DFT results

## (110) tetragonal ordered Cd<sub>0.5</sub>Zn<sub>0.5</sub>Te surface (I-42d), 6.7 Å thick film
HSE06 results
electron affinity: 3.41 eV

## hexagonal ordered Sn<sub>1.5</sub>Ge<sub>1.5</sub>P<sub>4</sub> (P-6)
PBEsol results
highest zone-center phonon frequency of the computed cell: 418.6 cm-1

## InGaP2 (P3m1), Cd substituting for Ga (site 3 of 3), 11.1% Cd
LDA results
remark: doubtful
total spin moment per cell: 0.249 μ_B
largest atomic spin magnetic moment: 0.047 μ_B

## monoclinic Hf<sub>2</sub>ZrS<sub>3</sub>Se<sub>3</sub> (Cm), sheet, number of layers: 3
HSE06@PBE results
ionisation energy: 6.16 eV

## (110) cubic TiPtSi surface (F-43m), 10.4 Å thick film
PET-MAD-S 1.6 (machine-learned potential) results
surface energy: 2.24 J/m^2

## ZrNbCN (P3m1), (11-20) surface, 6.2 Å film
PBE results
DOS within ~0.2 eV of E<sub>F</sub>: 0.523 states/eV per atom

## (11-20) trigonal GeSi<sub>2</sub> surface (P3m1), 3.9-Å-thick slab passivated with hydrogen
LDA results
calculated energy band gap: 2.16 eV

## SnGe2 (P3m1), In substituting for Ge (next to 4 Ge), 1 in 16
PBEsol results
substitution energy: 0.17 eV

## (100) tetragonal Ga<sub>3</sub>As<sub>2</sub>P surface (I-4m2), 4.0 Å thick film
r2SCAN results
ionisation energy: 5.48 eV

## V2CAs (P63/mmc)
r2SCAN results
formation enthalpy: -0.65 eV/atom

## (100) orthorhombic ordered In<sub>0.5</sub>Ga<sub>0.5</sub>As surface (Pmn2<sub>1</sub>), 8.3 Å thick film
PW91 results
remark: doubtful: it includes the strain energy of another functional's geometry
surface energy: 0.47 J/m^2

## (100) monoclinic RuNiGe<sub>2</sub> surface (P2<sub>1</sub>), 4.8 Å thick film
PBE results
DOS within ~0.2 eV of E<sub>F</sub>: 0.456 states/eV per atom

## hexagonal ordered In<sub>0.5</sub>Ga<sub>0.5</sub>Se (P6<sub>3</sub>mc), sheet, number of layers: 2
LDA results
cleavage energy E<sub>cl</sub>: 0.16 J/m^2

## (110) cubic Ta<sub>2</sub>MoCo surface (Fm-3m), 8.9 Å thick film
rev-vdW-DF2 results
DOS within ~0.2 eV of E<sub>F</sub>: 0.881 states/eV per atom
electron spin polarization in an energy window around E<sub>F</sub>: 8.84 %
largest atomic spin magnetic moment: 0.839 μ_B

## SrCaCd4Sb4 (C2/m), (010) surface, 4.7 Å film
r2SCAN results
electron affinity: 3.13 eV

## CrB-type calcium monosilicide, Ga<sub>Si</sub>, doped with 12.5% gallium
PBE results
DOS within ~0.4 eV of E<sub>F</sub>: 0.392 states/eV per atom

## HfSnS4 (Imma), (110) surface, 7.7 Å film
HSE06@PBE results
electron affinity: 4.94 eV

## monoclinic WMoS<sub>2</sub>Se<sub>2</sub> (Pm), neutral v<sub>S</sub> (site 2 of 4), 24-atom cell, chemical potentials of the pure elements
MACE-MPA-0+D3(BJ) (machine-learned potential) results
formation energy: 3.32 eV

## Fe2O3 (R-3c)
PBEsol results
magnetization M: 0.61 Bohr magnetons per atom
experiment: saturation moment per atom = 0.002 μB (α (hematite), in a saturating field, along perpendicular to [111], weak ferromagnetic moment of canted antiferromagnet)

## magnesium alanate, sheet
r2SCAN results
a: 5.213 Å
thickness between the outermost atoms: 6.729 Å

## (100) monoclinic Y<sub>2</sub>AlSnGe<sub>2</sub> surface (C2/m), 20.8 Å thick film
PBE results
DOS within ~0.2 eV of E<sub>F</sub>: 0.444 states/eV per atom

## (100) orthorhombic Mg<sub>2</sub>Hg surface (Pnma), 9.2 Å thick film
LDA results
DOS within ~0.2 eV of E<sub>F</sub>: 0.298 states/eV per atom

## (110) tetragonal Zn<sub>2</sub>SO surface (P4/mmm), 4.7 Å thick film
PBE results
ionisation energy: 5.72 eV

## (110) cubic zinc sulfide surface, 15.4 Å thick film
PBE results
surface energy: 0.42 J/m^2